Q: What does r2SCAN give for Y3Mg3Ag2Au [P-62m]?
A: The unscreened plasma energy of the conduction electrons is 3.77 eV, the lowest of the three principal unscreened plasma energies is 3.04 eV, the first (lowest) plasmon energy is 5.02 eV, the negative of the ratio of the real to the imaginary part of the permittivity at 633 nm is 0.57, the solar-weighted absorptance of an optically thick sample is 34 % and the light transmittance τv of a 10 nm layer is 32 %.

Task: estimate the r2SCAN result for Ba₂PtIn₇ [P-4m2, No. 115].
Answer: unscreened plasma energy of the conduction electrons 4.25 eV, lowest of the three principal unscreened plasma energies 2.92 eV, first (lowest) plasmon energy 10.59 eV, negative of the ratio of the real to the imaginary part of the permittivity at 633 nm 0.30, solar-weighted absorptance of an optically thick sample 38 % and light transmittance τv of a 10 nm layer 24 %

Q: What does r2SCAN give for Zr4Al2S [C2/m]?
A: The unscreened plasma energy of the conduction electrons is 3.47 eV, the lowest of the three principal unscreened plasma energies is 2.84 eV, the first (lowest) plasmon energy is 16.78 eV, the solar-weighted absorptance of an optically thick sample is 47 %, the light transmittance τv of a 10 nm layer is 26 % and the bandwidth of hyperbolic dispersion is 0.00 eV.

Q: What does r2SCAN give for CeNi₅B₂ [Immm, No. 71]?
A: The unscreened plasma energy of the conduction electrons is 3.16 eV, the lowest of the three principal unscreened plasma energies is 2.39 eV, the first (lowest) plasmon energy is 10.41 eV, the negative of the ratio of the real to the imaginary part of the permittivity at 633 nm is 0.25, the solar-weighted absorptance of an optically thick sample is 36 % and the light transmittance τv of a 10 nm layer is 17 %.